DFT results

Ca₂H₃I (space group P3̄m1, trigonal) by r²SCAN -> energy offset between the first and second valence bands 2.30 eV
RuTeSe (space group P2₁3, cubic) by r2SCAN+SOC -> spin-orbit-induced spin splitting in the valence band 37 meV, valence-band spin-splitting constant 0.34 eV Å, conduction-band spin splitting 0.00 meV, spin-splitting coefficient α for conduction electrons 0.07 eV Å
NpCs₃Cl₆ (space group C2/m, monoclinic) by r2SCAN+U -> E_f -2.35 eV atom⁻¹
Ru₂ZnO₆ (space group P4₂/mnm, tetragonal) by r²SCAN -> n-type DOS effective mass 4.8 m₀, electron effective density of states (Nc) at 300 K 2.6e+20 cm^-3, energy separation to the next conduction band of the same spin 0.04 eV, m_h* 3.1 m₀, valence band DOS mass 7.9 m₀, effective DOS N_v (T = 300 K) 5.5e+20 cm^-3